Simulation summary

## Al(MeCp)I2 adsorbed on Al/Sc-terminated Al3Sc(111)
rev-vdW-DF2 results
remark: this method missed its lab check on binding energies
adsorption free energy in the harmonic approximation at 200 °C and 10 Pa: -1.13 eV
adsorption free energy in the harmonic approximation at 300 °C and 10 Pa: -0.85 eV
adsorption free energy in the harmonic approximation at 400 °C and 10 Pa: -0.58 eV

## SiI3OCH3 adsorbed on the Si-terminated TaSi2(10-12) surface
r2SCAN+rVV10//rev-vdW-DF2 results
remark: the same calculation in rev-vdW-DF2 missed its lab check on binding energies
adsorption free energy in the harmonic approximation at 200 °C and 10 Pa: 0.72 eV
adsorption free energy in the harmonic approximation at 300 °C and 10 Pa: 1.01 eV
adsorption free energy in the harmonic approximation at 400 °C and 10 Pa: 1.29 eV

## Ti(N(CH3)2)3Cp adsorbed on Al-terminated γ-TiAl(110)
rev-vdW-DF2 results
remark: this method missed its lab check on binding energies
adsorption free energy in the harmonic approximation at 200 °C and 10 Pa: 0.60 eV
adsorption free energy in the harmonic approximation at 300 °C and 10 Pa: 0.92 eV
adsorption free energy in the harmonic approximation at 400 °C and 10 Pa: 1.25 eV

## PF3 adsorbed on the Al/Ni termination of NiAl(110)
rev-vdW-DF2 results
remark: this method missed its lab check on binding energies
adsorption free energy in the harmonic approximation at 200 °C and 10 Pa: 0.23 eV
adsorption free energy in the harmonic approximation at 300 °C and 10 Pa: 0.48 eV
adsorption free energy in the harmonic approximation at 400 °C and 10 Pa: 0.72 eV

## adsorbed CH3NCH2 on the silicon-terminated (210) surface of HfSi (indexed with b < c < a)
RPBE//rev-vdW-DF2 results
remark: the same calculation in rev-vdW-DF2 missed its lab check on binding energies
adsorption free energy in the harmonic approximation at 200 °C and 10 Pa: 0.72 eV
adsorption free energy in the harmonic approximation at 300 °C and 10 Pa: 1.00 eV
adsorption free energy in the harmonic approximation at 400 °C and 10 Pa: 1.27 eV

## CH3OH/PtSi(011), Si-terminated, axes b < a < c
optB88-vdW//rev-vdW-DF2 results
remark: the same calculation in rev-vdW-DF2 missed its lab check on binding energies
adsorption free energy in the harmonic approximation at 200 °C and 10 Pa: 0.40 eV
adsorption free energy in the harmonic approximation at 300 °C and 10 Pa: 0.64 eV
adsorption free energy in the harmonic approximation at 400 °C and 10 Pa: 0.87 eV

## c-C(CH3)CH2CH2CH2CH/Ru(0001)
rev-vdW-DF2 results
remark: this method missed its lab check on binding energies
adsorption free energy in the harmonic approximation at 200 °C and 10 Pa: -0.21 eV
adsorption free energy in the harmonic approximation at 300 °C and 10 Pa: 0.08 eV
adsorption free energy in the harmonic approximation at 400 °C and 10 Pa: 0.36 eV

## CpH adsorbed on Al/Rh-terminated RhAl(110)
optB88-vdW//rev-vdW-DF2 results
remark: the same calculation in rev-vdW-DF2 missed its lab check on binding energies
adsorption free energy in the harmonic approximation at 200 °C and 10 Pa: -0.12 eV
adsorption free energy in the harmonic approximation at 300 °C and 10 Pa: 0.16 eV
adsorption free energy in the harmonic approximation at 400 °C and 10 Pa: 0.44 eV